Calculated properties

With DFT (r2SCAN), we obtain for diffusion of the Cd_Zn-V_Zn complex in zincite (zinc monoxide) (path: the lowest for long-range travel, charge -2) (remark: a rival form or path lies close; not checked against measurements) a migration barrier at a hydrostatic volume change of -1.5% of 1.089 eV, a migration barrier at a hydrostatic volume change of +1.5% of 1.090 eV, a migration barrier at -2% biaxial strain in the (001) plane of 1.069 eV, a migration barrier at +2% biaxial strain in the (001) plane of 1.083 eV, a migration barrier at -1% strain under uniaxial stress along [100] in the most favourable orientation of 1.085 eV and a migration barrier at +1% strain under uniaxial stress along [100] in the most favourable orientation of 1.082 eV.
With HISS, we obtain for a Cd substitutional (Cd_C) in diamond (carbon) (μ_tot(q = 0) = 2 μB, μ_tot(q = -1) = 1 μB) (remark: this method missed its lab check) a transition level above valence band (0/-1) of 2.85 eV and a transition level below conduction band (0/-1) of 3.17 eV.
Calculations on the reaction O-Hf(C5H5)(NMe2)2* + MeOH → O-Hf(C5H5)(NMe2)(OMe)* + HNMe2 (co-reactant's ligand exchange; following O-H* + HfCp(NMe2)3 → O-Hf(C5H5)(NMe2)2* + HNMe2; the grafted Hf is bonded to one O of the surface) on silanol-terminated SiO₂(101) in the α-cristobalite structure, αOH = 4.9 OH/nm² (single silanols only) (1.63 nm² surface cell) with transition-state theory on HSE06-D3(BJ)//r²SCAN+rVV10 (remark: r2SCAN+rVV10 missed its lab check on barriers; a higher saddle may lie on the way; a lower path may exist) yield a log10 of the rate constant of crossing the barrier in s⁻¹ (from the adsorbed state, 300 °C) of 8.4 and a log10 of the rate constant of crossing the barrier in s⁻¹ (from the adsorbed state, 400 °C) of 9.1.
With hybrid DFT (HSE06), we obtain for a Si interstitial defect (Siᵢ) in ordered AlSb₀.₁₂₅As₀.₈₇₅ in F4̄3m (chemically ordered alloy) (remark: a lower state may be missing; a further charge may be stable; this method missed its lab check) a highest stable charge of 2 e and a lowest stable charge of 0.00 e.
With hybrid DFT (HSE06), we obtain for a Ta–Y defect pair (Ta_Hf–Y_Zr) in ordered Hf₀.₅Zr₀.₅O₂ in Pc (polar orthorhombic phase, Hf and Zr in alternate (001) planes, charge +1, spin 1/2, about C1 symmetry, nucleus: O with 2 Hf at 2.11 to 2.16 Å, 1 Y at 2.38 Å and 1 O at 2.39 Å, with the most spin) (remark: a lower, rearranged state exists) an isotropic ¹⁷O hyperfine coupling a of -50.4 MHz, an axial ¹⁷O hyperfine coupling b (A∥ = a + 2b) of -104 MHz, a quadrupole coupling eQVzz/h of ¹⁷O of -11.4 MHz, a field-gradient asymmetry η of 0.14, a net spin on the atom (in its Voronoi cell) of 0.670 electrons and a net s spin on the atom (in its PAW sphere) of 0.011 electrons.
With RPBE//r²SCAN+rVV10, we obtain for the etch step (*Si)(*SiH)2Si(OCH3) + HF(g) → (*Si)(*SiH)SiF(OCH3) + *SiH2 (HF breaking the Si-Si chain bond) on H-terminated Si(110) (one H per surface Si atom) (1.25 nm² surface cell) (remark: r2SCAN+rVV10 missed its lab check on barriers) an activation barrier (from the adsorbed state) of 1.86 eV, a transition-state energy (relative to the separated reactants) of 1.81 eV and a reverse barrier of 1.37 eV.
With r²SCAN+rVV10, we obtain for Co diffusion in bulk Cu (remark: the same calculation in r2SCAN missed its lab check) a migration barrier of the pair of substitutional Co and a vacancy on Cu sites of 0.86 eV.
With harmonic transition-state theory on RPBE//rev-vdW-DF2, we obtain for the reaction Ru(CH2CHCHCH2)(PhEt)* → Ru(CH2CHCCH2)(PhEt)* + H* on Ru(10-15) precovered with 5.9 NH per nm² (1.69 nm² cell, PhEt: ethylbenzene) (remark: the layer rearranges into a higher form than its reference, and a lower one may exist; the search may have missed a lower arrangement of the layer; may be too fast, as any rise to the separated fragments isn't counted) a log10 of the reaction probability per collision from the gas (300 °C, if the layer doesn't block it) of -20.9.
With r²SCAN+rVV10, we obtain for tetragonal (P42/nmc) ZrO2 with La on 3.12% of the cation sites and H on 1.56% of the anion sites (stress-free, one quasi-random Zr31LaO63H cell) an effective coordination number of H of 2.9 and a mean bond length of H of 2.198 Å.
Calculations on HNMe2 adsorbed on InP(100)-(2×2), ending in P dimers with one H each (coverage 0.72 per nm², intact) with rev-vdW-DF2//r²SCAN+rVV10 (remark: not checked against measurements) yield an adsorption energy (negative if bound) of -0.54 eV.
Calculations on a Ga vacancy near the interface of pseudomorphic Al0.25Ga0.75N on GaN(0001) (1.6 Å into the Al0.25Ga0.75N from interface 1, the Ga face, (0001), of GaN against Al0.25Ga0.75N, at a site bonded to 4 N) with TASK (remark: one site in one model; the defect moves or rebonds away from this site; the same calculation in HSE06 missed its lab check) yield an effective correlation energy U (charge +3) of 1.03 eV.
With DFT (r2SCAN), we obtain for a Ga atom (bonded to 5 O at 1.87 to 2.03 Å) in a-Ga-Zn-O (cation ratio Ga:Zn = 5:1) (defect-free, melt-quenched sample 4) (remark: such values missed their lab check; a learned potential made the glass) a quadrupole coupling C_Q of ⁷¹Ga of -21.2 MHz and a field-gradient asymmetry η of 0.45.
Calculations on the aqueous oxidation of the Si-Sb bond of SiH2(OH)-SbH2 (a cluster model of antimony-doped silicon) by ClO⁻ (3 further explicit waters, etchant at 1 mol/L, one-step oxidation) with LC-ωPBE-D3(BJ)/SMD//B3LYP-D4 (remark: this method missed its lab check) yield a Gibbs energy of the reactant complex relative to the separated reactants (25 °C) of 20.4 kJ/mol, a Gibbs energy of the transition state relative to the separated reactants (Si-O forms, Sb-O forms, Si-Sb breaks and O-Cl breaks, 25 °C) of 43.9 kJ/mol and a Gibbs energy of the product complex relative to the separated reactants (25 °C) of -378.2 kJ/mol.
With hybrid DFT (HSE06), we obtain for K on Mg's site in MgO in Fm-3m (with the pure elements as reservoirs) (remark: not checked against measurements) a formation energy with Fermi level at valence band top (charge +1) of 8.34 eV.
Calculations on gaseous Se(OH)2 (name: dihydroxoselenium) with G0W0@ωB97X-D3(BJ)//ωB97X-D3(BJ) yield a binding energy of occupied level 7 (counted from the highest, with levels of like energy grouped) of 18.0 eV.
With RPBE on r²SCAN geometries, we obtain for substitutional Be on the Mo site in amorphous MoN (averaged over sites) (remark: not checked against measurements; a learned potential made the glass; other atoms move most in some hops; sites were chosen for an easy hop of the host's atom) a barrier to hop into a neighbouring Mo vacancy of 0.60 eV.
Calculations on SiH₃CH₃ adsorbed on a CoSi₂(111) slab, Si-terminated and precovered with 3.4 EtCp per nm² (surface cell area 1.49 nm²) with r²SCAN+rVV10//rev-vdW-DF2 (remark: the same calculation in rev-vdW-DF2 missed its lab check on clean surfaces; the layer has a lower arrangement that the search missed) yield an adsorption energy (negative if bound) of -0.32 eV.
With rev-vdW-DF2, we obtain for Ni(C2H5)Cl adsorbed on Al-terminated Ni2Al3(10-11) (remark: this method missed its lab check) a formation energy (against Ni(s), CH4(g), HCl(g) and H2(g)) of -1.42 eV.
With hybrid DFT (HSE06), we obtain for a Si–Si defect pair (Si_Hf–Si_Hf) in m-hafnium(IV) oxide (μ_tot(q = 0) = 0 μB, μ_tot(q = -1) = 1 μB) (remark: one charge is never the lowest (negative U); one vibration describes it poorly; such values missed their lab check) a Huang Rhys factor (charge 0, from the geometry of charge -1) of 52, an effective phonon energy (charge 0, along the 0/-1 configuration coordinate) of 46 meV and an effective phonon energy (charge -1, along the 0/-1 configuration coordinate) of 31 meV.
Calculations on the reaction of Mo(NH₂)₂Cl₃ with NH₃ to form Mo(NH₂)₃Cl₂ and HCl in the gas phase with PBE0-D3(BJ)//ωB97X-D3(BJ) (remark: the same calculation in ωB97M-V missed its lab check on activation energies; the saddle lies below the separated products) yield an activation enthalpy at 298 K (from separated reactants, doublet path) of -6.1 kJ/mol.
Calculations on Ta at the Σ9 symmetric tilt grain boundary with [11̄0] tilt axis and (221) habit plane in fcc Ir (solute swapped for an Ir atom 3.7 Å from the plane of the boundary, one per 0.89 nm² of boundary area) with DFT (r2SCAN) (remark: this method missed its lab check) yield a segregation energy from a substitutional site in bulk Ir (negative if bound) of -0.27 eV.
With DFT (r2SCAN), we obtain for B (interstitial) at the CSL interface between WSi₂(110) (tetragonal) and TaN(0001) (WC prototype, Ta-terminated) (most stable solute position, Γ = 1/0.71 atoms/nm², 4:9 interface supercell, twisted by 0.2°, TaN lattice strained 3.1% and 2.3%) (remark: an idealized interface, with no sites tried inside the TaN) a shortest B-Si distance from the solute of 1.91 Å, a shortest B-Ta distance from the solute of 2.20 Å, a shortest B-W distance from the solute of 2.38 Å, a Bader charge of the B solute of -2.17 e and a Voronoi volume of the B solute of 10.0 Å³.
With DFT (r2SCAN), we obtain for a Be–vacancy defect pair (Be_Ga–V_N) in wurtzite gallium mononitride (μ_tot(q = +1) = 1 μB, μ_tot(q = 0) = 0 μB) (remark: one charge is never the lowest (negative U); from an extrapolated curve; such barriers missed their lab check, and real ones can be far lower) a Marcus capture barrier (electron capture at charge +1) of 0.42 eV and a Marcus capture barrier (hole capture at charge 0) of 0.07 eV.
Calculations on a C atom (in C4H8O; bonded to H, O and C, and to O of the surface) of reacted butanal (turned into C4H9O2 (with OH from the slab, on Ti)) on hydroxylated anatase TiO₂(001) surface (4.7 terminal OH/nm²) (surface coverage 0.78 nm⁻²) with r²SCAN on r²SCAN+rVV10 geometries (remark: the real surface's full reconstruction is left out; other products may be lower) yield a Bader charge of C (ground state) of 1.02 e, a Bader charge of C (with the core hole, counting its charge) of -0.05 e and an adsorbate's gain of Bader electrons with the core hole (which overstates the charge transfer) of 0.69.